Computed values

[r2SCAN] MgZnGe (No. 129): cell volume per atom = 18 Å³/atom
[r2SCAN] Hf₃Co (No. 63): cell volume per atom = 19 Å³/atom
[r2SCAN] Li₂TaO₃ (No. 71): cell volume per atom = 9 Å³/atom
[r2SCAN] TaRu3 (Pm-3m): cell volume per atom = 15 Å³/atom
[r2SCAN] TiAs2 (Pnnm): cell volume per atom = 17 Å³/atom
[HSE06] La₈Ti₈Sb₇AsO₄₈ (No. 149): cell volume per atom = 13 Å³/atom
[r2SCAN] Y₂Cd₃In₃ (No. 47): cell volume per atom = 24 Å³/atom
[r2SCAN] CuSbAs2 (P21/c): cell volume per atom = 24 Å³/atom
[r2SCAN+rVV10] Sc₂BiO (No. 129): cell volume per atom = 20 Å³/atom
[r2SCAN] Mn₉Co₈CdAl₁₈ (No. 12): cell volume per atom = 13 Å³/atom
[r2SCAN] ScMnPt₆ (No. 225): cell volume per atom = 15 Å³/atom
[r2SCAN+rVV10] SiB₃ (No. 74): cell volume per atom = 10 Å³/atom